crystal & space group & functional & calculated E_gap [eV] \\
\hline
LaSc₃O₆ & R3, #146 & SG4 & 4.3 \\
Li₆S₂Se & I4/mmm, #139 & HISS & 4.4 \\